We ran N12 on VGa2O4 [Imma] and found that its magnetic moment per atom is 0.39 μ_B/atom.